Calculated properties

formula & theory & remark & Cl-Si distance in the transition state (breaking bond) [Å] & magnitude of the transition state's imaginary frequency (rigid slab) [cm-1] & net Bader charge on the adsorbate in the transition state [e] & zero-point correction to the forward barrier [eV] \\
\hline
formation of cyclo[CH(Si)CHCHCHCH]* and Cl* from cyclo[CH(SiCl)CHCHCHCH]* on the Si termination of tetragonal MoSi$_{2}$(112) & rev-vdW-DF2 & the surface itself rearranges & 2.84 & 87 & -1.48 & -0.02 \\